First-principles data

- tetragonal YRh$_{2}$Si$_{2}$ (I4/mmm, tetragonal): r2SCAN net moment 0.0 μB/atom
- triclinic KVMoO$_{6}$ (P$\bar{1}$, triclinic): r2SCAN net moment 0.0 μB/atom